DFT results

1. ordered Ba0.5Sr0.5CaZnTe3 (Amm2, No. 38): PBEsol electron effective mass m* 0.36 m0
2. RhLiNa2Cl6 (R3, No. 146): PBEsol electron effective mass m* 3.93 m0
3. InSe3 (P1, No. 1): rSCAN electron effective mass m* 0.30 m0
4. Pb3MgS4 (C2/m, No. 12): r²SCAN+rVV10+SOC electron effective mass m* 0.29 m0
5. BiCuNa2 (Cmcm, No. 63): r2SCAN electron effective mass m* 0.39 m0
6. Na3LaAc2Te6 (C2/m): PBEsol (remark: doubtful) electron effective mass m* 0.44 m0
7. KBr2Cl (R-3m): r2SCAN electron effective mass m* 0.98 m0
8. PbIn2CaI6 (R3, No. 146): HSE06 electron effective mass m* 0.75 m0
9. TiCu2BaTe3Se (P1, No. 1): r2SCAN (remark: doubtful) electron effective mass m* 1.13 m0
10. K2MgCaI6 (Pm, No. 6): MVS electron effective mass m* 0.52 m0
11. ordered Cd0.6Zn0.4S0.6Se0.4 (R3m, No. 160): r²SCAN+D3(BJ)-ATM electron effective mass m* 0.14 m0
12. BiPtLaO6 (P312, No. 149): HISS electron effective mass m* 0.80 m0
13. AgYSe2 (P3m1, No. 156): PBEsol electron effective mass m* 0.20 m0
14. Pb2SBr2 (R-3m): rVV10 electron effective mass m* 0.28 m0
15. CdLiAgSiS4 (I-4, No. 82): HSE06 electron effective mass m* 0.27 m0
16. AlGa2AsS3 (Cm, No. 8): TASK electron effective mass m* 0.25 m0
17. AlAgMgCaS4 (I-4, No. 82): v2-sregTM electron effective mass m* 0.28 m0
18. Al2Mg2O5 (Ima2, No. 46): r²SCAN+D3(BJ) electron effective mass m* 0.39 m0
19. Mg3Se2Te (Imm2, No. 44): AM05 electron effective mass m* 0.18 m0
20. ZnHgCd4Te6 (P3m1, No. 156): TASK electron effective mass m* 0.11 m0
21. BiTlMg (F-43m, No. 216): TM electron effective mass m* 0.16 m0
22. ThCdK2S4 (P2/m, No. 10): EV93 electron effective mass m* 1.04 m0
23. Mo2WS2Se4 (Cm, No. 8): rVV10 (remark: doubtful) electron effective mass m* 0.68 m0
24. MoY6O12 (R-3, No. 148): HLE17 (remark: doubtful) electron effective mass m* 7.39 m0
25. SiPtO4 (I41md, No. 109): r²SCAN+rVV10 electron effective mass m* 0.55 m0
26. Hg2Cd3MgS6 (P3m1, No. 156): HISS+SOC electron effective mass m* 0.18 m0
27. OsLiF6 (P312, No. 149): PBEsol (remark: doubtful) electron effective mass m* 6.67 m0
28. ordered CaGe0.5Si0.5N2 (I-4, No. 82): PBEsol electron effective mass m* 0.35 m0
29. SnTiO3 (P21/m): TASK (remark: doubtful) electron effective mass m* 2.99 m0
30. Y3Se2SF3 (R32, No. 155): r2SCAN electron effective mass m* 0.34 m0
31. ordered CaGaAlSe1.5S2.5 (P1, No. 1): r²SCAN+rVV10 electron effective mass m* 0.49 m0
32. Ag2InGaO4 (Pnnm): r2SCAN electron effective mass m* 0.32 m0